DFT results

crystal & symmetry & case & functional & remark & result \\
\hline
RuB2-type OsB$_2$ & - & holes & r2SCAN + SOC & The undoped crystal's own electrons and holes change the coefficient by 10 μV/K or more up to 10²¹ per cm³ at 300 K, up to 10²¹ at 600 K and up to 10²¹ at 900 K, and the second set's often at heavier doping and lower temperature too. Those values, of which some even have their sign reversed, hang on the overlap, and on giving electrons and holes the same relaxation time. r2SCAN can close a real gap. HSE06 gives these bands no gap & thermopower at 600 K for a doping level of 1e+18 cm⁻³ -4 μV K⁻¹; thermopower at 600 K for a doping level of 1e+19 cm⁻³ -4 μV K⁻¹; thermopower at 600 K for a doping level of 1e+20 cm⁻³ -4 μV K⁻¹; thermopower at 600 K for a doping level of 1e+21 cm⁻³ -3 μV K⁻¹ \\
Ta$_6$BaO$_{16}$ & Amm2 & holes & r2SCAN + SOC & - & thermopower at 600 K for a doping level of 1e+18 cm⁻³ 704 μV K⁻¹; thermopower at 600 K for a doping level of 1e+19 cm⁻³ 506 μV K⁻¹; thermopower at 600 K for a doping level of 1e+20 cm⁻³ 308 μV K⁻¹; thermopower at 600 K for a doping level of 1e+21 cm⁻³ 122 μV K⁻¹ \\
CuGaCOCl4 & P-1 & holes & HSE06 + SOC & The holes are so heavy that they may hop rather than move in bands, which the calculation assumes & thermopower at 600 K for a doping level of 1e+18 cm⁻³ 800 μV K⁻¹; thermopower at 600 K for a doping level of 1e+19 cm⁻³ 602 μV K⁻¹; thermopower at 600 K for a doping level of 1e+20 cm⁻³ 403 μV K⁻¹; thermopower at 600 K for a doping level of 1e+21 cm⁻³ 203 μV K⁻¹ \\
K2GeAs2 & Ibam & electrons & HSE06 + SOC & - & thermopower at 600 K for a doping level of 1e+18 cm⁻³ -684 μV K⁻¹; thermopower at 600 K for a doping level of 1e+19 cm⁻³ -486 μV K⁻¹; thermopower at 600 K for a doping level of 1e+20 cm⁻³ -293 μV K⁻¹; thermopower at 600 K for a doping level of 1e+21 cm⁻³ -130 μV K⁻¹ \\
Nb$_4$Ca$_5$O$_{15}$ & P-3m1 & electrons in the conduction band & HSE06 + SOC & - & thermopower at 600 K for a doping level of 1e+18 cm⁻³ -749 μV K⁻¹; thermopower at 600 K for a doping level of 1e+19 cm⁻³ -551 μV K⁻¹; thermopower at 600 K for a doping level of 1e+20 cm⁻³ -357 μV K⁻¹; thermopower at 600 K for a doping level of 1e+21 cm⁻³ -173 μV K⁻¹ \\
ordered Hg$_{0.75}$Cd$_{0.25}$S & I-42m & electrons in the conduction band & r2SCAN + SOC & The undoped crystal's own electrons and holes change the coefficient by 10 μV/K or more up to 10¹⁸ per cm³ at 600 K and up to 10¹⁹ at 900 K, and the second set's often at heavier doping and lower temperature too. Those values hang on the gap, and on giving electrons and holes the same relaxation time. r2SCAN usually makes a gap too narrow. HSE06 gives these bands a gap of 0.82 eV & thermopower at 600 K for a doping level of 1e+18 cm⁻³ -142 μV K⁻¹; thermopower at 600 K for a doping level of 1e+19 cm⁻³ -90 μV K⁻¹ \\
CeLi$_2$N$_2$ & P-3m1 & electrons in the conduction band & r2SCAN + SOC & The undoped crystal's own electrons and holes change the coefficient by 10 μV/K or more up to 10¹⁹ per cm³ at 900 K, and the second set's often at heavier doping and lower temperature too. Those values hang on the gap, and on giving electrons and holes the same relaxation time. r2SCAN usually makes a gap too narrow. HSE06 gives these bands a gap of 2.68 eV; The electrons are so heavy that they may hop rather than move in bands, which the calculation assumes & thermopower at 600 K for a doping level of 1e+18 cm⁻³ -867 μV K⁻¹; thermopower at 600 K for a doping level of 1e+19 cm⁻³ -669 μV K⁻¹; thermopower at 600 K for a doping level of 1e+20 cm⁻³ -470 μV K⁻¹; thermopower at 600 K for a doping level of 1e+21 cm⁻³ -271 μV K⁻¹ \\
TaLu$_3$O$_7$ & P-1 & holes & r2SCAN + SOC & - & thermopower at 600 K for a doping level of 1e+18 cm⁻³ 758 μV K⁻¹; thermopower at 600 K for a doping level of 1e+19 cm⁻³ 559 μV K⁻¹; thermopower at 600 K for a doping level of 1e+20 cm⁻³ 362 μV K⁻¹; thermopower at 600 K for a doping level of 1e+21 cm⁻³ 172 μV K⁻¹ \\
B1 DyAs & - & holes & r2SCAN + SOC & The undoped crystal's own electrons and holes change the coefficient by 10 μV/K or more up to 10²⁰ per cm³ at 300 K, up to 10²¹ at 600 K and up to 10²¹ at 900 K, and the second set's often at heavier doping and lower temperature too. Those values, of which some even have their sign reversed, hang on the overlap, and on giving electrons and holes the same relaxation time. r2SCAN can close a real gap. In the DFT code and without spin-orbit coupling, HSE06 gives these bands no gap & thermopower at 600 K for a doping level of 1e+18 cm⁻³ -14 μV K⁻¹; thermopower at 600 K for a doping level of 1e+19 cm⁻³ -14 μV K⁻¹; thermopower at 600 K for a doping level of 1e+20 cm⁻³ -11 μV K⁻¹; thermopower at 600 K for a doping level of 1e+21 cm⁻³ 21 μV K⁻¹ \\
ordered Mg$_{0.25}$Zn$_{0.75}$O & Pmn2$_1$ & holes & HSE06 + SOC & - & thermopower at 600 K for a doping level of 1e+18 cm⁻³ 782 μV K⁻¹; thermopower at 600 K for a doping level of 1e+19 cm⁻³ 584 μV K⁻¹; thermopower at 600 K for a doping level of 1e+20 cm⁻³ 387 μV K⁻¹; thermopower at 600 K for a doping level of 1e+21 cm⁻³ 198 μV K⁻¹ \\
GaRhF6 & R-3 & electrons & r2SCAN + SOC & - & thermopower at 600 K for a doping level of 1e+18 cm⁻³ -799 μV K⁻¹; thermopower at 600 K for a doping level of 1e+19 cm⁻³ -600 μV K⁻¹; thermopower at 600 K for a doping level of 1e+20 cm⁻³ -402 μV K⁻¹; thermopower at 600 K for a doping level of 1e+21 cm⁻³ -208 μV K⁻¹ \\
NbCu$_2$AgSe$_4$ & P-42m & electrons in the conduction band & HSE06 + SOC & - & thermopower at 600 K for a doping level of 1e+18 cm⁻³ -624 μV K⁻¹; thermopower at 600 K for a doping level of 1e+19 cm⁻³ -427 μV K⁻¹; thermopower at 600 K for a doping level of 1e+20 cm⁻³ -243 μV K⁻¹; thermopower at 600 K for a doping level of 1e+21 cm⁻³ -110 μV K⁻¹ \\
NaAu(IO3)4 & P1 & electrons & HSE06 + SOC & - & thermopower at 600 K for a doping level of 1e+18 cm⁻³ -754 μV K⁻¹; thermopower at 600 K for a doping level of 1e+19 cm⁻³ -555 μV K⁻¹; thermopower at 600 K for a doping level of 1e+20 cm⁻³ -356 μV K⁻¹; thermopower at 600 K for a doping level of 1e+21 cm⁻³ -152 μV K⁻¹ \\
ZnY$_2$S$_4$ & Pnma & holes & HSE06 + SOC & - & thermopower at 600 K for a doping level of 1e+18 cm⁻³ 616 μV K⁻¹; thermopower at 600 K for a doping level of 1e+19 cm⁻³ 419 μV K⁻¹; thermopower at 600 K for a doping level of 1e+20 cm⁻³ 233 μV K⁻¹; thermopower at 600 K for a doping level of 1e+21 cm⁻³ 83 μV K⁻¹ \\
3R delafossite CuYO$_2$ & - & holes & HSE06 + SOC & - & thermopower at 600 K for a doping level of 1e+18 cm⁻³ 829 μV K⁻¹; thermopower at 600 K for a doping level of 1e+19 cm⁻³ 631 μV K⁻¹; thermopower at 600 K for a doping level of 1e+20 cm⁻³ 433 μV K⁻¹; thermopower at 600 K for a doping level of 1e+21 cm⁻³ 237 μV K⁻¹ \\
Sr3Sc2O6 & I4/mmm & holes & HSE06 + SOC & - & thermopower at 600 K for a doping level of 1e+18 cm⁻³ 635 μV K⁻¹; thermopower at 600 K for a doping level of 1e+19 cm⁻³ 437 μV K⁻¹; thermopower at 600 K for a doping level of 1e+20 cm⁻³ 242 μV K⁻¹; thermopower at 600 K for a doping level of 1e+21 cm⁻³ 93 μV K⁻¹ \\